harmonic transition-state theory on r²SCAN+rVV10//rev-vdW-DF2 predicts that RhCl(PF3)2* dissociation into RhCl(PF3)* and PF3* on Rh(211) with 7.9 preadsorbed CH3 per nm² (slab cell with a surface area of 1.78 nm²) (remark: the same calculation in rev-vdW-DF2 missed its lab check on clean surfaces' barriers; the layer rearranges into a higher form than its reference, and a lower one may exist; the search may have missed a lower arrangement of the layer; only an estimate, as no saddle converged; the slab's lower magnetic state isn't used; may be too fast, as any rise to the separated fragments isn't counted) has a log10 of the reaction probability per collision from the gas (300 °C, if the layer doesn't block it) of 0.0.

harmonic transition-state theory on rev-vdW-DF2 predicts that the CH$_{3}$CH(CH$_{3}$)OH* → CH$_{3}$CH(CH$_{2}$)OH* + H* step on the (0001) facet of Ru precovered with 1.3 COD per nm² (1.59 nm² cell, cod: 1,5-cyclooctadiene) (remark: this method missed its lab check on clean surfaces' barriers; any barrier to entering the layer is left out; may be too fast, as any rise to the separated fragments isn't counted) has a log10 of the reaction probability per collision from the gas (300 °C, if the layer doesn't block it) of -3.3.

harmonic transition-state theory on rev-vdW-DF2 gives CH$_{3}$CH$_{2}$OH* decomposition to CH$_{3}$CH$_{2}$O* and H* on the (111) face of iridium carrying 3.1 acetylacetonate groups per square nanometer (1.61 nm² cell, acac: acetylacetonate) (remark: this method missed its lab check on clean surfaces' barriers; the layer has a lower arrangement that the search missed; the layer rearranges into a lower form than its reference; the search may have missed a lower arrangement of the layer; any barrier to entering the layer is left out) a log10 of the reaction probability per collision from the gas (300 °C, if the layer doesn't block it) of -5.7.

harmonic transition-state theory on rev-vdW-DF2 predicts that the reaction Al(CH3)3* → Al(CH3)2* + CH3* on Mo(110) precovered with 2.9 (CH3)3CN per nm² (1.75 nm² cell) (remark: this method missed its lab check on clean surfaces' barriers; any barrier to entering the layer is left out; may be too fast, as any rise to the separated fragments isn't counted) has a log10 of the reaction probability per collision from the gas (300 °C, if the layer doesn't block it) of -2.4.